DFT results

formula  space group  case  method  remark  result
AlSb  No. 216  in shear on (111) along [-1-12], other stresses relaxed  RPBE  -  true stress in shear at 21% strain 5.65 GPa; true stress in shear at 24.5% strain 6.24 GPa; true stress in shear at 26.2% strain 6.44 GPa; true stress in shear at 28% strain 6.47 GPa; true stress in shear at 29.8% strain 6.41 GPa; true stress in shear at 31.5% strain 6.06 GPa
amorphous In-Ga-O with In:Ga = 1:5  -  O atom (bonded to 1 In and 2 Ga at 1.83 to 2.07 Å), defect-free, quenched sample 5  r²SCAN  such values missed their lab check; a learned potential made the glass  oxygen-17 quadrupolar coupling C_Q 5.49 MHz; ηQ 0.47
amorphous Ga-Zn-O with Ga:Zn = 5:1  -  mean spectrum of 64 random O atoms, defect-free, 1 eV broadening, energy scale calibrated to ZnO's measured peak  LAK with a full core hole on r²SCAN geometries  not checked against measurements; a learned potential made the glass  absorption cross-section at the only O K-edge peak 1.05 Mb
single Mg adatom at an A step (with a square microfacet) of Os(0001)  -  -  RPBE  the same calculation in r2SCAN+rVV10 missed its lab check on metal adatoms  adsorption energy at the base of the step, with respect to an isolated atom (negative means binding) -2.836 eV
ordered Hf0.5Zr0.5O2  No. 7  H interstitial defect adjacent to Mg at the Hf position (H_{i}–Mg_{Hf}), polar orthorhombic phase, Hf and Zr in alternate (001) planes, charge 0, spin 1/2, about C1 symmetry, nucleus: Mg with 7 O at 2.06 to 2.36 Å and 1 H at 2.14 Å, part of the defect, 2.1 Å from the atom with the most spin  PBEsol on HSE06 geometries  this charge is never the stable one  CQ(²⁵Mg) 6.98 MHz; integrated spin magnetization in the atom's Voronoi volume -0.004 electrons
corundum (Al2O3)  -  Zr at the Al position adjacent to Hf at the Al position (Zr_{Al}–Hf_{Al}), charge +1, spin 1/2, about C3 symmetry, nucleus: Hf with 6 O at 2.00 to 2.13 Å, part of the defect, 2.75 Å from the atom with the most spin  HSE  hardly checked against measurements for such a metal; the orbital term is left out, and may be large; the isotropic part lacks core polarization  ¹⁷⁷Hf isotropic hyperfine parameter a_iso 4.21 MHz; axial part (A∥ − A_iso)/2 of the ¹⁷⁷Hf hyperfine tensor 4.24 MHz
antipolar orthorhombic (Pbca) Hf0.5Zr0.5O2 with Sc on 12.5% of the cation sites and compensating vacancies on 3.12% of the O sites  -  clamped to the polar phase's (111) plane at +2% biaxial strain, in its own lowest orientation, one quasi-random Hf14Zr14Sc4O62 cell  r²SCAN+rVV10  not checked against measurements; the polar phase is strongly distorted  energy relative to the polar orthorhombic Pca2_1 film -8.0 meV per formula unit
amorphous Ga-Zn-O with Ga:Zn = 2:1  -  O atom (bonded to 2 Ga and 1 Zn; 3.18 Å from the defect) at interstitial H (charge -1; as H on metal; nearest metals Zn at 1.7 Å, Ga at 1.7 Å, Ga at 3.2 Å, Ga at 3.3 Å and Ga at 3.4 Å)  r²SCAN  not checked against measurements; a learned potential made the glass; usually not the lowest form at this charge; includes a lasting rearrangement of the glass; without the cell's charged background, about 0.2 eV higher per unit of positive charge; with the core hole its sign may differ  initial-state O 1s core-level binding energy shift relative to the O average in the defect-free film -0.19 eV; defect-induced initial-state shift in the O 1s binding energy of the same atom -0.08 eV